First-principles data

hydrogen interstitial defect in a-In-Zn-O, In/Zn = 2/1, E_F at the CBM, referenced to ½H2 by HSE (remark: a learned potential made the glass; not checked against measurements; some of its traps are shallow in r2SCAN, and may ionise in a larger cell) => standard deviation of the defect formation energy across sites (q = -1) 0.56 eV, formation energy standard deviation across sites (charge -1, -1 state restricted to the hydride) 0.39 eV
fluorinated α-Al2O3(0001) with 15.3 F/nm², reaction Al(C2H5)2* + F* → Al vacancy + AlF(C2H5)2(g) at a top Al atom (originally bonded to 3 O and 3 F), 1.37 nm² surface cell by HSE06-D3(BJ)//r2SCAN+rVV10 (remark: not checked against measurements) => energy change on desorption of the etch product 1.97 eV
hexagonal GaN, N–B defect pair (N_i–B_Ga), charge -1, atom: Ga with 5 N at 1.99 to 2.20 Å, 2.0 Å from the defect by r2SCAN ΔSCF (remark: such values missed their lab check, which had only other elements) => ΔBE(Ga 2p) vs. defect-free bulk -0.77 eV, Ga 2p initial-state CLS vs. defect-free bulk -0.77 eV, core-hole screening component of the gallium 2p XPS chemical shift vs. the defect-free crystal 0.00 eV
SiO2 with an underlying Si3N4 layer, Si dangling bond (backed by three N) (charge -1; 6.9 Å into the amorphous Si3N4 from the interface; nearest its centre are Si at 0.0 Å, N at 1.8 Å and N at 1.9 Å) in a stack by PBEsol on HSE06 geometries (remark: atoms' shifts narrowly missed their lab check; one small model of the interface) => initial-state contribution to the defect-induced Si 2p binding-energy shift of an atom 2.8 Å from the defect's center -0.59 eV, initial-state contribution to the defect-induced N 1s binding-energy shift of an atom 2.8 Å from the defect's center -0.51 eV, initial-state contribution to the defect-induced Si 2p binding-energy shift of an atom 2.9 Å from the defect's center -0.56 eV, initial-state contribution to the defect-induced Si 2p binding-energy shift of an atom 3.1 Å from the defect's center -0.67 eV, defect-induced chemical shift of the silicon 2p binding energy (initial state, one atom, lower-valued of 2 environments at 3.2 Å from the defect centre) -0.81 eV, defect-induced Si 2p BE shift without final-state effects (one atom 3.2 Å from the defect center, higher signed value of the 2 site types there) -0.53 eV
Ir(CH2CHCH2)(CO)2* on Si-terminated IrSi(011) (setting with b < a < c) by rev-vdW-DF2 => d_min(Ir–Si), adsorbate Ir to surface Si 2.35 angstrom, shortest bond from adsorbate Ir to surface Ir 2.83 angstrom, d_min(C–Si), adsorbate C to surface Si 2.00 angstrom, d_min(C–Ir), adsorbate C to surface Ir 2.02 angstrom, maximum C-C bond length within the adsorbate 1.45 angstrom, longest Ir-C bond length in the adsorbate 2.37 angstrom
Ti(CH2)Cl3 on the γ-TiAl(110) surface terminated by Al by RPBE//rev-vdW-DF2 (remark: the same calculation in rev-vdW-DF2 missed its lab check) => E_form using solid Ti and CH4, HCl and H2 gases as references -3.25 eV
clean AlAs(110), reaction Be (adatom) + Al (top layer) → Be (top layer) + Al (adatom) (an adatom's exchange into the top layer), 1.36 nm² cell by rev-vdW-DF2//r2SCAN+rVV10 (remark: not checked against measurements) => reaction energy -0.32 eV
amorphous InGaZnO4 of low density (5.24 g/cm³), O atom (bonded to 2 In, 1 Ga and 1 Zn; 2.58 Å from the defect) at interstitial H (charge -1; as H on metal; nearest metals In at 1.8 Å, In at 1.9 Å, Zn at 2.8 Å, Zn at 3.0 Å and Zn at 3.3 Å) by r²SCAN (remark: such values missed their lab check; a learned potential made the glass; usually not the lowest form at this charge; includes a lasting rearrangement of the glass) => ¹⁷O QCC (C_Q) 1.30 MHz, quadrupolar asymmetry parameter η_Q 0.58
amorphous In-Zn oxide (In:Zn = 1:3), O atom (neighbours Zn at 1.98 Å (which has 4 O), In at 2.06 Å (5 O), Zn at 2.07 Å (4 O), In at 2.17 Å (5 O); 3.47 Å from the defect) at an O vacancy (charge +2; the missing O was bonded to 1 In and 3 Zn; nearest metals Zn at 1.7 Å, In at 2.0 Å, Zn at 2.6 Å, Zn at 3.1 Å and Zn at 3.2 Å), 1 eV broadening, energy scale calibrated to ZnO's measured peak by LAK with a full core hole on r2SCAN geometries (remark: such values missed their lab check; a learned potential made the glass) => O K-edge XANES onset energy at σ = 0.25 Mb 531.35 eV, centroid energy of the O K-edge absorption spectrum between 528 and 548 eV 538.78 eV, energy of the 1st of 4 peaks in the oxygen K-edge X-ray absorption spectrum 534.5 eV, O K-edge XAS peak position (peak 2 of 4) 537.2 eV, O K-edge absorption peak energy (3rd of 4 peaks) 542.8 eV, energy position of peak 4 of 4 in the O K-edge X-ray absorption near-edge structure 545.5 eV
C2H5* + O* → CH3CH* + OH* step on the (211) surface of Ir by optB88-vdW//rev-vdW-DF2 (remark: the same calculation in rev-vdW-DF2 missed its lab check) => E_a relative to separately adsorbed reactants 1.51 eV
gaseous Ga(OMe)2, name: dimethoxogallium by ωB97M-V//ωB97X-D3(BJ) => Ga 4s contribution to the orbital from which the electron is removed in vertical ionisation 38 %, O 2p contribution to the orbital from which the electron is removed in vertical ionisation 34 %, Ga 4p contribution to the orbital from which the electron is removed in vertical ionisation 16 %, fraction of the vertically ionized orbital outside the occupied free-atom shells 6 %, r_rms (ionized orbital, vertical ionization) 1.8 angstrom
breakup of adsorbed Al(CH3CH(CH2)CH3)Br into surface-bound AlBr and CH3CH(CH2)CH3 fragments on the Al/Sc-terminated (111) face of Al3Sc by harmonic transition-state theory on r2SCAN+rVV10//rev-vdW-DF2 (remark: the same calculation in rev-vdW-DF2 missed its lab check on barriers) => decadic logarithm of the forward rate coefficient in s⁻¹ at 200 °C -0.1, decadic logarithm of the forward rate coefficient in s⁻¹ at 300 °C 2.1, decadic logarithm of the forward rate coefficient in s⁻¹ at 400 °C 3.7, log10 of the reverse rate coefficient in s⁻¹ per surface site at 300 °C, for unit coverages of the reacting species 5.1
the gas-phase dissociation SeHF⁻ → SeH⁻ + F by ωB97M-V//ωB97X-D3(BJ) (remark: not checked against measurements) => reaction energy for dissociation at 0 K 2.31 eV
beta-Si3N4 [P63/m], Sb on Si's site, net spin 0 μB at charge -1 and 1 μB at charge -2 by DD-r2SCAN (remark: it has rearranged away from the named sites; such values missed their lab check) => relaxation energy in charge state -1, from the equilibrium geometry of charge state -2 1.12 eV, Huang–Rhys factor S for relaxation in charge state -1 from the geometry of charge state -2 25, effective vibrational energy ħΩ of the charge -1 state along the -1/-2 configuration coordinate 39 meV, relaxation energy in charge state -2, from the equilibrium geometry of charge state -1 1.05 eV, Huang–Rhys factor S for relaxation in charge state -2 from the geometry of charge state -1 27, effective vibrational energy ħΩ of the charge -2 state along the -1/-2 configuration coordinate 33 meV
reaction of HCl with GaCl2(SbH2)(H2O) in water to give GaCl3(H2O) and SbH3, solutes in molecular (undissociated) form, 1 M in pure water, implicit solvation only by PBE0-D3(BJ)/SMD//B3LYP-D4 (remark: checked against only a few measurements) => Gibbs free energy change for the reaction at 25 °C -41.2 kJ/mol
HfZrO4 [#65], substitutional La impurity at the Hf site (La_Hf), dopant-favourable growth limit, (Δμ_La, Δμ_Hf) = (-8.08, -9.21) eV with respect to the elements by r2SCAN with HSE06 band edges + a polaron self-interaction correction (remark: the host itself is unstable; the chemical potentials are unsure; not checked against measurements) => E_f(q = 0, E_F = E_VBM) 2.99 eV